DFT results

r2SCAN+rVV10 gives C14H14S2 (#14) a distance to the next valence band of 0.00 eV. r2SCAN+rVV10 predicts that (H3O)VF6 (#2) has a distance to the next valence band of 0.01 eV. DFT-r2SCAN gives K3Nb3Si2O13 (#190) a distance to the next valence band of 0.00 eV. DFT-r2SCAN gives Ca2B5O9Cl·H2O (Cc) a distance to the next valence band of 0.00 eV. DFT-r2SCAN gives stannite copper cadmium germanium sulfide a distance to the next valence band of 0.00 eV. r2SCAN+rVV10 gives ZrSe2 (zirconium(IV) selenide) (#166) a distance to the next valence band of 0.00 eV. DFT-r2SCAN gives Na3Sc2SbS6 (#12) a distance to the next valence band of 0.86 eV. DFT-r2SCAN gives Rb(NH3)2F (#15) a distance to the next valence band of 0.21 eV. DFT-r2SCAN predicts that Na3HO (#11) has a distance to the next valence band of 0.00 eV. DFT-r2SCAN predicts that Li2BaMg(PO4)2 (P-3) has a distance to the next valence band of 0.00 eV. r2SCAN+rVV10 predicts that Ag2SiSe3 (#36) has a distance to the next valence band of 0.20 eV. DFT-r2SCAN predicts that m-MgB12C2 has a distance to the next valence band of 0.25 eV.